## (V_N + 2H) defect near the interface of Si3N4 on the polar surfaces of GaN, a-Si3N4/GaN(0001) Ga-face, interface 1, 1.5 Å into the a-Si3N4
r²SCAN results
remark: one site in one model; the same calculation in HSE06 missed its lab check
+1/-1 CTL relative to the GaN VBM: 2.17 eV

## hexagonal lanthanum oxide, oxygen-site carbon, M_tot = 1 μ_B at q = +1, M_tot = 2 μ_B at q = 0, metastable state at q = +1
HSE results
remark: one charge is never the lowest (negative U); a lower electronic state was found; such values missed their lab check
free-to-bound emission linewidth at 0 K (electron capture in charge state +1): 0.41 eV

## La-for-Mo substitution in a freestanding 2H-phase MoSe2 monolayer
r2SCAN+rVV10 results
remark: not checked against measurements
formation energy when neutral (from double-hcp La and bcc Mo): 1.19 eV

## amorphous In-Ga-Zn oxide (In:Ga:Zn = 3:2:1), O atom (bonded to 3 In and 1 Zn; 3.87 Å from the defect) at an O vacancy holding one H (charge -1; as H on metal; the missing O was bonded to 2 In, 1 Ga and 1 Zn; nearest metals Ga at 1.6 Å, In at 2.1 Å, In at 2.2 Å, Zn at 2.9 Å and Zn at 3.0 Å)
HSE06 on r2SCAN geometries results
remark: such values missed their lab check; a learned potential made the glass; it may ionize in a larger cell; metals trap two of the electrons, and in HSE06 such forms are almost never as stable as charge +1
electric quadrupole coupling constant C_Q of the O-17 nucleus: 5.47 MHz

## w-aluminum nitride, aluminum-site tantalum, net spin moment: 0 μB for charge +2, 1 μB for charge +1
HSE results
remark: such values missed their lab check
reorganization energy in charge state +2, from the optimized geometry of charge state +1: 0.86 eV
Huang–Rhys factor on the q = +2 potential energy surface, starting from the q = +1 structure: 19
1D effective phonon energy ħΩ, charge +2, +2/+1 CCD: 38 meV
reorganization energy in charge state +1, from the optimized geometry of charge state +2: 0.81 eV
Huang–Rhys factor on the q = +1 potential energy surface, starting from the q = +2 structure: 19
1D effective phonon energy ħΩ, charge +1, +2/+1 CCD: 35 meV

## α-Al2O3 in R-3c, Be on Al's site, charge +1, spin 1, about C1 symmetry, nucleus: Al with 6 O at 1.83 to 1.99 Å, 1.87 Å from the atom with the most spin
DD-PBE0 on HSE06 geometries results
remark: the isotropic part lacks core polarization
a_iso(²⁷Al): -13.7 MHz
²⁷Al dipolar hyperfine coupling b (A∥ = a_iso + 2b): 0.69 MHz

## the reaction H2O* → OH* + H* on Rh(100)
r2SCAN+rVV10//rev-vdW-DF2 results
remark: the same calculation in rev-vdW-DF2 missed its lab check
energy barrier for the surface reaction from the adsorbed initial state: 0.60 eV
apparent activation barrier, referenced to the gas-phase reactant: -0.06 eV

## H-terminated Si(111) with 5.2 H per nm² replaced by F, one impact of a neutral 25 eV Ar atom, incident along the surface normal, on a trajectory passing 1.28 Å from the F atom 1.6 Å above the top and 1.25 Å from the Si atom 0.1 Å below the top, substrate at 0 K
r²SCAN results
remark: not checked against measurements; an atom ended towards the impact's periodic image; one trajectory, not a mean
post-impact energy change, relaxed slab holding the Ar plus departed species at rest, referenced to the pristine slab plus free projectile: 8.90 eV

## etch reaction of Ge(GeH3)3-GeH3 with N(CH3)4⁺/OH⁻ (germanium cluster model, Ge-Ge bond breaking, aqueous), reactants plus 3 explicit H2O, preformed etchant complex conc. 1 M, direct non-adduct route
B3LYP-D4/C-PCM results
remark: this method missed its lab check; ωB97M-V's barriers for Ge and SiGe are far above those from measured etch rates
free energy rise between the two structures that determine the ωB97M-V barrier (25 °C): 112.4 kJ mol⁻¹

## splitting of chemisorbed SiFI2 into adsorbed SiI2 and a fluorine adatom on Si-terminated Mo5Si3(110)
r2SCAN+rVV10//rev-vdW-DF2 results
remark: the same calculation in rev-vdW-DF2 missed its lab check
energy barrier for the surface reaction from the adsorbed initial state: 0.65 eV

## Li-doped antipolar orthorhombic Pbca Hf0.5Zr0.5O2 with 6.25% Li on the cation sites and 4.69% charge-compensating O vacancies on the O sites, zero external stress, random alloy modelled by one Hf15Zr15Li2O61 SQS
r²SCAN results
remark: not checked against measurements
shortest cell edge in the pseudocubic setting: 5.014 angstrom
intermediate edge length of the pseudocubic cell: 5.118 angstrom
longest cell edge in the pseudocubic setting: 5.233 angstrom

## protolytic elimination of HCl from SiH2ClOH + H2O to form SiH2(OH)2 in the gas phase
transition-state theory with Eckart tunneling on r2SCAN-D4//ωB97X-D3(BJ) results
remark: the same calculation in ωB97M-V missed its lab check on rates
log10 of the high-pressure-limit rate constant (cm³ molecule⁻¹ s⁻¹) at 100 °C: -22.9
log10 of the high-pressure-limit rate constant (cm³ molecule⁻¹ s⁻¹) at 200 °C: -21.0
log10 of the high-pressure-limit rate constant (cm³ molecule⁻¹ s⁻¹) at 300 °C: -19.7
log10 of the high-pressure-limit rate constant (cm³ molecule⁻¹ s⁻¹) at 400 °C: -18.8

## β-Si3N4(0001) surface with 6.0 NH2/nm² and 6.0 NH/nm², reaction N-H* + Sn(tBu)(NMe2)3 → N-Sn(tBu)(NMe2)2* + HNMe2 (first ligand exchange), periodic cell with a 1.50 nm² cross section
r2SCAN+rVV10 results
remark: charges from the smooth valence density
net Bader charge of the reacting H at the TS: 0.50 e
net Bader charge of the reacting Sn at the TS: 1.91 e

## amorphous Ga2O3 (a-Ga2O3), metal atom (of those within 4 Å) whose 1s level changes most at interstitial H (charge +1)
r²SCAN results
remark: such values missed their lab check; a learned potential made the glass; some sites include a lasting rearrangement of the glass
magnitude of the ⁷¹Ga quadrupole coupling constant C_Q, averaged over 31 sites where the metal is Ga: 17.6 MHz
lowest absolute value of e²qQ/h (C_Q) for ⁷¹Ga among 31 such sites occupied by gallium: 5.8 MHz
largest magnitude of the ⁷¹Ga quadrupole coupling constant C_Q over 31 sites where the metal is Ga: 32.3 MHz
1σ site-to-site scatter of the unsigned ⁷¹Ga quadrupole coupling C_Q (e²qQ/h) for 31 sites where the atom in question is Ga: 7.2 MHz
mean magnitude of the ⁷¹Ga quadrupole coupling constant C_Q over the 14 sites bonded to 4 O: 21.1 MHz
mean magnitude of the ⁷¹Ga quadrupole coupling constant C_Q over the 14 sites bonded to 5 O: 15.8 MHz

## cubic SrTiO3 in Pm-3m, interstitial Mn
r²SCAN results
Mn–O nearest-neighbour bond length for charge +4: 1.80 angstrom

## wurtzite zinc oxide, complex of oxygen-site nitrogen and oxygen-site nitrogen, charge -1, Cs symmetry, local vibrational mode: the 3rd highest of 3
r²SCAN results
remark: may lie within the host's longitudinal optical band
modal KE fraction on the defect N with the smaller d_min(N–Zn): 0.72
E_kin(atom)/E_kin(mode) for the defect N farther from its nearest Zn: 0.07
mode KE fraction on one Zn (1.93 Å from defect N): 0.03
angle between the c axis and the displacement of the defect N atom with the shorter nearest-Zn distance: 45 deg